Computed values

r2SCAN meta-GGA gives CaP5 [No. 11] an absorption of a small sphere in water (400 to 700 nm) of 8.3 μm²/μm³ and an absorption of a small sphere in water (700 to 1350 nm) of 4.0 μm²/μm³.